Calculated properties

[r2SCAN] oxygen vacancy defect in an amorphous Al2O3 capacitor with top and bottom Mo(110) electrodes, 1.1 Å from the outermost atomic plane of the electrode at interface 1, coordinated by 1 Al and 3 Mo, 8.9×10¹³ cm⁻² (remark: one site in one model; only its sign was checked against measurements): shift of the electron barrier (positive if the effective work function rises) = 0.06 eV
[RPBE//rev-vdW-DF2] cleavage reaction N2H4(a) → 2 NH2(a) on the NH-covered Rh(111) facet (7.9 NH per square nanometre), cell cross-section 1.01 nm^2 (remark: the layer rearranges into a higher form than its reference, and a lower one may exist; the barrier may be too high, as the path starts above the reactants' lowest state; the reactant is unbound in this method, so this means little): activation barrier from the adsorbed reactant = 1.10 eV
[rev-vdW-DF2] Ir2 cluster on a (101)-oriented α-cristobalite SiO2 substrate with NH2 at an areal density of 4.9 nm⁻², most stable configuration found, no reaction with the surface (remark: the same calculation in r2SCAN+rVV10 missed its lab check; may include a change of the surface itself; rests on an intact structure that is metastable against reacting with the surface; the surface is metastable, as it has a lower form): binding energy per atom against isolated adatoms (positive if bound) = 0.38 eV, energy to detach one atom as an isolated adatom = 0.76 eV, energy per atom relative to the bulk metal = 4.11 eV, binding energy per atom against free atoms (positive if bound) = 3.60 eV
[r²SCAN+rVV10] one Ca atom on free-standing graphene with a divacancy whose 4 rim atoms are replaced by N (remark: not checked against measurements; leaving the opening costs more): barrier to pass through the sheet from where it lands = 2.14 eV
[PBE0-D3(BJ)//ωB97X-D3(BJ)] the gas-phase dissociative electron attachment e⁻ + PH(NHMe)2 → P(NHMe)2 + H⁻ (remark: not checked against measurements): thermochemical threshold energy at 0 K = 2.57 eV
[RPBE//rev-vdW-DF2] the reaction CH2C(C)C(C)CO* → CH2C(C)CC* + CO* on Ru(0001): activation barrier from the adsorbed reactant = 0.71 eV
[r²SCAN+rVV10] bare amorphous HfO2, reaction Hf(hfac)* + Hhfac(g) → Hf(hfac)2* + H* (on O) at a top Hf atom (originally bonded to 5 O), 1.19 nm² cell (remark: not checked against measurements; a state may be metastable; crowded by its periodic images; one patch of a glass that a learned potential made): reaction energy of the ligand's uptake = -1.48 eV
[HSE06 ΔSCF] Si3N4 on polar-face Al0.25Ga0.75N, N atom (bonded to 3 Si at 1.70 to 2.04 Å; 2.0 Å from the defect's centre; 1.8 Å into the amorphous Si3N4 from the interface at the N face (000-1) of Al0.25Ga0.75N) at a Si dangling bond (backed by three N) (charge -1; 1.0 Å into the amorphous Si3N4 from the interface at the N face (000-1) of Al0.25Ga0.75N) in a stack (remark: atoms' shifts narrowly missed their lab check; one small model of the interface): core-level N 1s binding-energy shift (relative to the same atom without the defect) = -1.31 eV
[HSE06-D3(BJ)//r²SCAN+rVV10] amorphous Ta2O5 with 4.7 OH per 100 Å² of surface, reaction [C2H3O2]* + MoCl5 → Cl* + [C2H3O2]MoCl4* at a full inhibitor layer of acetic acid (bound by AcOH + OH* → C2H3O2* + H2O; 3.9 per nm²), simulation cell cross-section 1.27 nm² (remark: not checked against measurements; from a constrained structure, not a true saddle; one patch of a glass that a learned potential made; the slab has a lower form): transition-state energy (relative to the separated reactants) = -0.98 eV, activation barrier (from the adsorbed state) = 0.56 eV
[rev-vdW-DF2] F-transfer step from adsorbed CF3C(O)2CHC(O)CF2O to the Cu(111) surface, CF3C(O)2CHC(O)CF2O* → CF3C(O)2CHC(O)CFO* + F* (remark: the saddle is mainly another motion than the bond's breaking): C-F distance in the transition state (breaking bond) = 1.45 Å, magnitude of the transition state's imaginary frequency (rigid slab) = 60 cm-1, net Bader charge on the adsorbate in the transition state = -2.29 e, zero-point correction to the forward barrier = -0.02 eV
[harmonic transition-state theory on optB88-vdW//rev-vdW-DF2] the reaction AlClI2* → AlClI* + I* on Al-terminated Al3Ti(110) (remark: the same calculation in rev-vdW-DF2 missed its lab check on barriers): log10 of the forward rate constant in s⁻¹ (200 °C) = 11.8, log10 of the forward rate constant in s⁻¹ (300 °C) = 11.9, log10 of the forward rate constant in s⁻¹ (400 °C) = 12.0, log10 of the backward rate constant in s⁻¹ (300 °C, per site at unit coverages) = 11.8, log10 of the reaction probability per collision from the gas (300 °C) = 0.0
[r²SCAN with semicore states] amorphous mixed oxide of indium, gallium and zinc in the atomic proportions 2:2:1, O atom (bonded to 2 In, 1 Ga and 1 Zn at 1.92 to 2.19 Å), non-defective cell, melt-quench realization 5 (remark: such values missed their lab check; a learned potential made the glass; the sign means little, as η is near 1): quadrupole coupling C_Q of ¹⁷O = 1.86 MHz
[transition-state theory on r²SCAN+rVV10] clean W(110), reaction [CH2O]* + Hf(MeCp)2Me(OMe) → Me* + [CH2O]Hf(MeCp)2(OMe)* (Hf(MeCp)2Me(OMe) = methoxo(methyl)bis(methylcyclopentadienyl)hafnium) at a full inhibitor layer of trimethoxy(propyl)silane (bound by Si(nPr)(OMe)3 → SiC5H13O2* + CH2O* + ½ H2; 2.0 per nm²), 1.48 nm² slab cell, gas phase at 10 Pa (remark: not checked against measurements; from a constrained structure, not a true saddle; the product can fall back, so it assumes a further step that takes 1 s; with estimated vibrations): log10 of the net rate per site in s⁻¹, ignoring competing reactions (150 °C) = -14.0, log10 of the net rate per site in s⁻¹, ignoring competing reactions (250 °C) = -14.6, log10 of the net rate per site in s⁻¹, ignoring competing reactions (350 °C) = -15.0
[rev-vdW-DF2] NH2/NH-terminated β-Si3N4(0001) (6.0 NH2 nm⁻², 6.0 NH nm⁻²), band of the antisymmetric C-H stretch of CH3 bonded to C (4 modes per cell) at the reacting site after the step N-H* + Hf(MeCp)2Me(OMe) → N-Hf(MeCp)2(OMe)* + CH4, supercell cross-section 1.5 nm² (remark: not checked against measurements; the product may have lower forms): infrared intensity (per cell, field normal to the surface) = 10 km/mol
[CCSD(T)//PBE0-D3(BJ)] gas-phase reaction Ga(tBu)3 + HF → Ga(tBu)2F + isobutane: reaction enthalpy at 298 K = -138.8 kJ/mol
[r²SCAN+rVV10] clean Ge(100) surface in the p(2×2) buckled-dimer reconstruction, etch step NF3(g) → F (on 1 Ge) + NF2 (on 1 Ge) (NF3 breaking its N-F bond), 1.28 nm^2 surface supercell: F-N distance at the transition state (a bond that the reaction breaks) = 1.59 Å, lower bound on the transition state's imaginary frequency = 388 cm-1
[r²SCAN+rVV10] polar orthorhombic (Pca21) ZrO2 with Ca on 3.12% of the cation sites and Nb on 6.25% of the cation sites, stress-free, Zr29Nb2CaO64 SQS supercell, one configuration: volume per cation site = 33.87 Å³, mean polar displacement of the anions from their fluorite sites = 0.289 Å
[PBEsol] polar o-HfO2 with 3.12% of the cations replaced by Mg and 1.56% of the O sites left vacant as compensation, (111)-oriented film, ε = +1% (biaxial), one Hf31MgO63 special quasirandom structure, monodomain, x1 along the long cell axis, x3 along P referenced to fluorite (remark: not checked against measurements): elastic constant C11 = 337 GPa, elastic constant C22 = 375 GPa, elastic constant C33 = 378 GPa, elastic constant C23 = 121 GPa, elastic constant C13 = 99 GPa, elastic constant C12 = 126 GPa
[r²SCAN+rVV10//rev-vdW-DF2] reaction Al(CH3CH(CH2)CH3)3(g) + Ni(EtCp)2(g) → NiAl(s) + 2 cyclo[C(CHCH3)CHCHCHCH](g) + 3 CH3C(CH2)CH3(g) + 5/2 H2(g) (remark: this method missed its lab check, putting depositions too far uphill): electronic reaction energy = 3.06 eV, reaction free energy with each gas at 1 bar (200 °C) = -1.50 eV, reaction free energy with each gas at 1 bar (300 °C) = -2.30 eV, reaction free energy with each gas at 1 bar (400 °C) = -3.11 eV
[LAK on r²SCAN geometries] melt-quenched amorphous InGaZnO4 (quench rate 3 K/ps), Ga atom (bonded to 4 O; 3.95 Å from the defect) at an O vacancy (charge +2; the missing O was bonded to 2 In, 1 Ga and 1 Zn; nearest metals In at 2.3 Å, Zn at 2.4 Å, In at 2.4 Å, Ga at 2.7 Å and Zn at 3.2 Å) (remark: such values missed their lab check; a learned potential made the glass): quadrupole coupling C_Q of ⁷¹Ga = -22.2 MHz
[r²SCAN+rVV10] hydroxylated (-111) surface of monoclinic ZrO2, with 4.5 bridging OH groups per nm², HfI4 adsorbed, simulation cell cross-section 1.33 nm² (remark: includes a rearrangement of the surface): shortest distance from the molecule's Hf to the surface's O = 2.06 Å, shortest distance from the molecule's I to the surface's Zr = 3.34 Å, elongation of the molecule's most stretched Hf-I bond on adsorption = 10 %, net Bader charge of the adsorbed molecule = -0.06 e
[B3LYP-D4/C-PCM] the second intermediate in the aqueous cleavage of the Si-Sn bond of SiH2(OH)-SnH3 (a cluster model of SiGeSn) by HF, 3 further explicit waters, etchant at 1 mol/L, associative path; at this point: adduct: Si-Sn distance (bond to the leaving group) = 2.583 Å, Si-F distance (new bond) = 1.702 Å, angle between the new bond and the bond to the leaving group = 98 degrees
[B2GP-PLYP-D3(BJ)//ωB97X-D3(BJ)] the gas-phase dissociation GaCl2 → GaCl + Cl (remark: not checked against measurements): bond dissociation energy at 0 K = 2.01 eV
[r2SCAN] GaAl7N8 (Cm), P on Al's site, an ordered alloy, on the 4b site with 4 N neighbours at a mean 1.89 Å: distance from the P atom to its nearest neighbour, N (charge +2) = 1.68 Å, displacement of the P atom from the lattice site (charge +2) = 0.01 Å, distance from the P atom to its nearest neighbour, N (charge 0) = 1.76 Å, displacement of the P atom from the lattice site (charge 0) = 0.09 Å, distance from the P atom to its nearest neighbour, N (charge -2) = 1.82 Å, displacement of the P atom from the lattice site (charge -2) = 0.60 Å